At the rVV10 level, SbScSe2Te in Cm shows an effective mass of electrons of 0.57 m_0.
According to TASK, tetragonal SnSrRb₂S₄ in I4̄2m has an effective mass of electrons of 0.99 m_0.
At the MS-PBEl level, Zn3AsI3 in Pm shows an effective mass of electrons of 0.16 m_0.
At the DFT (r2SCAN) level, Rb2HfClBr5 in I4mm (remark: doubtful) shows an effective mass of electrons of 1.42 m_0.
At the DFT (r2SCAN) level, hexagonal ZnCdMgS₃ in P6₃mc shows an effective mass of electrons of 0.20 m_0.
According to DFT (r2SCAN), monoclinic MgPbSSe in C2/m has an effective mass of electrons of 0.32 m_0.
According to DFT-PBEsol, Cs2SnCl4I2 in I4/mmm has an effective mass of electrons of 0.38 m_0.
According to DFT (LDA), Ba2Sc2Ag2S4TeSe in Amm2 has an effective mass of electrons of 0.92 m_0.
At the hybrid DFT (HSE06) level, cubic Mg₃BaO₄ in Pm3̄m shows an effective mass of electrons of 0.28 m_0.
At the optB88-vdW level, Rb2K2Na4SeS3 in I4mm shows an effective mass of electrons of 0.28 m_0.
According to BEEF-vdW, orthorhombic Cd₄Mg₂S₅Se in Pmm2 (remark: doubtful) has an effective mass of electrons of 0.25 m_0.
At the TASK level, cubic CaHe₂HfF₆ in Fm3̄m (remark: doubtful) shows an effective mass of electrons of 3.02 m_0.